Calculated properties

Calculations on YGa [Cmcm] (on the lattice of YSi) with r²SCAN yield an average nearest-neighbor distance of 2.733 Å and a mean distance between the gallium site and the 2 closest atoms of 2.513 Å.

With LDA, we obtain for Cs2TeS2 [Cmc21] an E_f of -0.9 eV atom⁻¹.

With rVV10, we obtain for AcF2I [P-3m1] (-0.8% uniaxial strain along [1-100]) (remark: without LO-TO splitting) a highest-frequency Γ mode without LO–TO splitting of 327 cm⁻¹.

With PBEsol, we obtain for Al3Rh2Ru [P4/mmm] a mean density of states in a window of roughly ±0.2 eV centred on EF of 0.270 states/eV per atom, an isotropic shear modulus μ (Hill approximation) of 122.9 GPa, a VRH Young's modulus of 309.6 GPa, a C11 of 376.6 GPa, a C12 of 131.5 GPa and a C13 of 134.1 GPa.

Calculations on Zn2CuNb [P4/mmm] with LDA yield a cell volume per atom of 13 Å³/atom.

With HSE06, we obtain for Ru2PtTi [P4/mmm] an E_f of -0.6 eV atom⁻¹.

With HISS, we obtain for ScSeO [Cmce] (remark: doubtful) a theoretical band gap of 0.8 eV.

With r2SCAN+D3(BJ), we obtain for AsPO2F6 [P-1] (at 2 GPa) a cell volume per atom of 12 Å³/atom.